DFT results

PBE+U run on monoclinic VScBa3O6 (C2/c, monoclinic) finished: lattice parameter a = 9.644 Å, unit-cell edge length b = 10.35 Å, lattice constant c = 7.043 Å, interaxial angle β in the conventional cell = 96.50 degrees